Simulation summary

## cesium monoantimonide [P2_12_12_1]
r2SCAN+rVV10 results
bulk modulus B0: 14 GPa

## Fe1 Ni1 Ru1 V1 [Pmmm]
DFT (r2SCAN) results
V 3d orbital occupancy per atom: 3.9
occupied V 3d band centre relative to EF: -2.33 eV
Fe 3d orbital occupancy per atom: 6.6
occupied Fe 3d band centre relative to EF: -3.00 eV
Ni 3d orbital occupancy per atom: 8.8
occupied Ni 3d band centre relative to EF: -2.07 eV

## As2 Ba1 Cu2 [P4/mmm]
DFT (r2SCAN) results
real part of the dielectric function at 633 nm: 3.8
absorptive part ε2 of the complex permittivity for 633 nm light: 6.7

## Hf1 Pd2 Sc1 [P4/mmm]
DFT (r2SCAN) results
Bader volume averaged over Sc sites: 10.8 Å^3
Bader volume averaged over Hf sites: 14.5 Å^3
Bader volume averaged over Pd sites: 23.4 Å^3

## Al2 Sc1 Zr1 [P4/mmm]
DFT (r2SCAN) results
electric field gradient Vzz at Sc: -0.06 ×10²¹ V/m²
EFG asymmetry (Sc): 0.00
absolute value of the nuclear quadrupole coupling constant of scandium: 0.307 MHz
position of the highest-frequency peak in the scandium NQR spectrum: 0.066 MHz
electric field gradient Vzz at Zr: 3.42 ×10²¹ V/m²
EFG asymmetry (Zr): 0.00

## Cl1 F6 H1 K2 [P-1]
r2SCAN+SOC results
r2SCAN band gap with spin-orbit coupling: 4.22 eV

## PtVS4 [P1]
r2SCAN+rVV10 results
single-crystal elastic constant C24: -0.9 GPa
single-crystal elastic constant C25: -0.5 GPa
single-crystal elastic constant C26: 2.7 GPa
single-crystal elastic constant C34: 0.9 GPa
single-crystal elastic constant C35: 0.0 GPa
single-crystal elastic constant C36: -2.5 GPa

## Cd1 Li2 P2 Zn1 [R3m]
DFT (r2SCAN) results
Zn–P nearest-neighbor distance: 2.45 angstrom
Li–P nearest-neighbor distance: 2.47 angstrom
Cd–P nearest-neighbor distance: 2.60 angstrom

## Er2CoGa8 [P4/mmm]
DFT (r2SCAN) results
remark: metallic, and in good metals electrons carry most of the heat
B/G ratio: 1.67
longitudinal elastic wave velocity (vl): 4.39 km/s
transverse speed of sound: 2.54 km/s
vm: 2.81 km/s
Debye temperature (ΘD): 324 K
minimum lattice contribution to the thermal conductivity: 0.79 W/(m K)

## Mn5 Pd4 Pt1 [Pmmm]
DFT (r2SCAN) results
calculated band gap in the presence of spin-orbit coupling: 0.00 eV

## Li3In2(PO4)3 [P21/c]
DFT (r2SCAN) results
valence-band separation Ev1 − Ev2: 0.00 eV

## K5 O6 U1 [C2/m]
hybrid DFT (HSE06) results
largest sphere-integrated O moment magnitude: 0.16 μ_B